Task: estimate the rMS-RPBEl result for Ga2AlBP4 in R3m (on the lattice of Ga2AlBAs4).
Answer: calculated direct band gap 0.946 eV

Q: What does r²SCAN+rVV10 give for δ-TaNO?
A: The formation enthalpy is -2.1 eV/atom.

Task: estimate the PBEsol result for HgBeS2 in P-4m2.
Answer: directionally averaged hole effective mass (harmonic mean) 0.296 mₑ, isotropic shear modulus μ (Hill approximation) 30.86 GPa, Young's modulus (Voigt–Reuss–Hill average) 81.60 GPa, C11 118.5 GPa and C12 38.62 GPa

Task: estimate the LDA result for CaBa2Te3 in P-3m1.
Answer: V/N 37 Å3/atom

Q: What does PBEsol give for PbSi6C7 in I-4m2 (remark: doubtful)?
A: The εs is 12.

Q: What does r²SCAN give for K3Mg2F7 in I4/mmm?
A: The theoretical density is 2.989 g/cc, the mean nearest-neighbor separation is 2.163 Å, the cell length a is 3.971 Å, the lattice constant c is 21.06 Å and the mean bond length between the Mg site and its 6 nearest neighbours is 1.989 Å.

Task: estimate the PBEsol result for Ge5SSe2Te2 in R3m (+2% biaxial strain in the (0001) plane).
Answer: V/N 23 Å3/atom

Task: estimate the r²SCAN result for Al2GaCuLa in Imm2 (constrained to the LaPdGaAl2 lattice).
Answer: electron-phonon coupling constant λ 0.391 and electron mean free path λ (300 K) 10.57 nm

Q: What does SevenNet-0 (machine-learned potential) give for BaZrAs2O8 in P-3?
A: The K0 is 32 GPa.

Task: estimate the PBEsol result for TiHfC2 in P4/mmm.
Answer: calculated electronic band gap 0.0 eV

Task: estimate the PBEsol result for PbHgCu2S4 in I-42m (pressure: 1 GPa).
Answer: lowest Γ-point phonon frequency excluding acoustic modes (imaginary reported as negative) 46.30 cm^-1

Task: estimate the r²SCAN result for Hf2NbTa3C6 in P3m1.
Answer: theoretical density 12.77 g/cc, mean nearest-neighbor separation 2.248 Å, cell length a 3.192 Å, lattice constant c 15.69 Å and mean bond length between the Hf site and its 6 nearest neighbours 2.295 Å

Task: estimate the HSE12 result for Ga2STe2 in Imm2 (at 6 GPa).
Answer: calculated direct band gap 2.385 eV

Task: estimate the r²SCAN+rVV10+SOC result for Pb4CaSe3S2 in Cm.
Answer: V/N 27 Å3/atom

Task: estimate the PBEsol result for Cd3Zn4S6Se in R3m.
Answer: V/N 22 Å3/atom

Q: What does vdW-DF-cx give for 211 MAX phase vanadium aluminum carbide (biaxially strained by -1.5% in the (10-10) plane, cell otherwise fixed)?
A: The density of states N(E) averaged over approximately EF ± 0.2 eV is 0.539 states/eV per atom, the energy difference ΔE with respect to the unstrained lattice is 7.941 meV per atom and the mean biaxial stress (tension positive) is -7.208 GPa.